First-principles data

Task: estimate the HSE06-D3(BJ)//r²SCAN+rVV10 result for the etch step (*Si)SiI3 → *SiI + SiI2(g) (SiI2 leaving; once the site has reacted with 2 HI) on H-Si(100) surface (2×1, 1 H on each dimer atom) (1.18 nm² cell) (remark: r2SCAN+rVV10 missed its lab check on barriers).
Answer: E_a 1.22 eV and maximum energy increase from any state to any later state along the reaction path, counting desorption 1.88 eV

Q: What does LAK on r²SCAN geometries give for a Zn atom (bonded to 4 O and 1 H; to 4 O without the defect; 1.75 Å from the defect) at an O vacancy with one H 4.2 Å away (charge -1; as H on metal; the missing O was bonded to 1 Ga and 3 Zn; the metals nearest to the vacant site are Zn at 1.4 Å, Zn at 1.4 Å, Zn at 1.6 Å, Zn at 3.4 Å and Zn at 3.4 Å) in amorphous phase of In-Ga-Zn-O with 1:3:6 cation stoichiometry (remark: such values missed their lab check; a learned potential made the glass; metals trap two of the electrons, and in HSE06 such forms are almost never as stable as charge +1)?
A: The C_Q (e²qQ/h) of ⁶⁷Zn is 9.0 MHz.

Q: What does r²SCAN ΔSCF give for an O atom (neighbours In at 2.07 Å (which has 5 O), In at 2.10 Å (6 O), In at 2.10 Å (5 O)) in amorphous phase of In-Ga-Zn-O with 3:1:1 cation stoichiometry (defect-free, quenched sample 5) (remark: not checked against measurements; a learned potential made the glass)?
A: The O 1s binding energy relative to the average for oxygen in the defect-free film is -0.62 eV.

Task: estimate the HSE06 ΔSCF on r²SCAN geometries result for an In atom (with a share of the trapped electrons; neighbours O at 2.13, 2.36, 2.37 and 2.41 Å; nearest metal Zn at 3.17 Å; 2.02 Å from the defect) at an O vacancy (charge 0; the missing O was bonded to 2 In and 1 Zn; nearest metals In at 2.0 Å, Zn at 2.3 Å, In at 2.6 Å, Zn at 2.6 Å and In at 3.0 Å) in amorphous phase of In-Ga-Zn-O with 2:1:3 cation stoichiometry (remark: not checked against measurements; a learned potential made the glass; it may ionize in a larger cell).
Answer: In 3d binding energy relative to the average for indium in the defect-free film -0.84 eV

Task: estimate the ωB97M-V/C-PCM//B3LYP-D4 result for F⁻ attack on a SiF3-Ge(SiH3)3 cluster representing SiGe with Si–Ge bond rupture in aqueous medium (3 further explicit waters, etchant at 1 mol/L, associative path) (remark: this method missed its lab check; the change with temperature is unreliable; rough, as its top isn't a saddle; ωB97M-V's barriers for Ge and SiGe are far above those from measured etch rates).
Answer: log10 of the Eyring rate constant per bond (s⁻¹) at 80 °C and 1 M etchant 6.0

Task: estimate the HSE06 on r²SCAN geometries result for an In atom (bonded to 6 O; 2.96 Å from the defect) at interstitial H (charge -1; as H on metal; nearest metals In at 1.8 Å, In at 1.9 Å, In at 3.0 Å, In at 3.5 Å and Zn at 3.6 Å) in amorphous In-Zn oxide (In:Zn = 5:1) (remark: such values missed their lab check, which had only other elements; a learned potential made the glass; usually not the lowest form at this charge).
Answer: ¹¹⁵In nuclear quadrupole coupling constant (C_Q) -242 MHz

Task: estimate the optB86b-vdW on r²SCAN geometries result for substitutional magnesium on the silicon site (Mg_Si) in Pd2Si (space group P-62m) (the lowest of the inequivalent sites) (remark: not checked against measurements).
Answer: defect formation energy of dissolved Mg, chemical potentials fixed by bulk Mg and bulk Si 0.24 eV

Q: What does r²SCAN with a full core hole give for an O atom (neighbours In at 2.08 Å (which has 5 O), In at 2.11 Å (5 O), In at 2.18 Å (6 O); 2.24 Å from the defect) at an O vacancy (charge +2; the missing O was bonded to 3 In; nearest metals In at 2.2 Å, In at 2.3 Å, In at 2.5 Å, In at 3.4 Å and In at 3.4 Å) in amorphous In-Ga oxide (In:Ga = 2:1) (1 eV broadening, energy scale calibrated to ZnO's measured peak) (remark: such values missed their lab check; a learned potential made the glass)?
A: The O K-edge onset energy (σ = 0.25 Mb) is 531.33 eV, the absorption-weighted mean photon energy ⟨E⟩ at the O K edge from 528 to 548 eV is 538.20 eV, the E_peak (O K-edge XAS, peak 1 of 3) is 533.0 eV, the position of the 2nd of 3 oxygen K-edge absorption peaks is 536.7 eV and the energy of the 3rd of 3 peaks in the O K-edge XAS spectrum is 540.9 eV.

Task: estimate the rev-vdW-DF2 result for an ordered monolayer of the phosphonic acid C18H39O3P (R-PO(OH)2 → RPO3H* + ½ H2, R = octadecyl) on bare WC(0001), ending in W (3.9 molecules per nm², 2 per cell).
Answer: number of gauche defects in the chains 0 per cell, average number of molecule–surface bonds 3 per molecule and average O(molecule)–W(surface) bond distance 2.26 Å

Q: What does r²SCAN with half a core hole give for an O atom (neighbours Ga at 1.89 Å (which has 5 O), Ga at 1.94 Å (6 O), In at 2.10 Å (6 O)) in amorphous phase of In-Ga-Zn-O with 1:4:1 cation stoichiometry (defect-free, quenched sample 4, 1 eV broadening, energy scale calibrated to ZnO's measured peak) (remark: not checked against measurements; a learned potential made the glass)?
A: The X-ray absorption cross-section σ at O K-edge peak 1 of 3 is 0.95 Mb, the O K-edge XAS peak cross-section (peak 2 of 3) is 1.06 Mb and the peak absorption cross section σ_peak at the oxygen K edge (3rd peak out of 3) is 0.91 Mb.

Task: estimate the HSE06 hybrid DFT result for substitutional nickel on the zirconium site (Ni_Zr) in monoclinic ZrO2 (space group P21/c) (charge -1, spin 1/2, about C1 symmetry, nucleus: Ni with 6 O at 1.86 to 2.19 Å, part of the defect and with the most spin) (remark: transition-metal guests' couplings missed their lab check; much of the isotropic part may be the PAW potential's error; the orbital term is left out, and may be large).
Answer: ⁶¹Ni principal hyperfine coupling constant of smallest magnitude 84.5 MHz, nickel-61 hyperfine interaction tensor eigenvalue of second-largest magnitude -95.7 MHz, largest-magnitude principal value of the ⁶¹Ni hyperfine tensor 118 MHz and ⁶¹Ni core-polarisation contact hyperfine term 103 MHz

Task: estimate the HSE06 on r²SCAN geometries result for an O atom (bonded to 2 Ga and 2 Zn; 2.63 Å from the defect) at an O vacancy with one H 2.4 Å away (charge -1; as H on metal; the missing O was bonded to 2 Ga and 1 Zn; the metals nearest to the vacant site are Ga at 1.5 Å, Zn at 1.7 Å, Ga at 2.1 Å, Ga at 2.6 Å and Ga at 2.9 Å) in amorphous Ga-Zn oxide (Ga:Zn = 5:1) (remark: such values missed their lab check; a learned potential made the glass; metals trap two of the electrons).
Answer: C_Q(¹⁷O) -3.68 MHz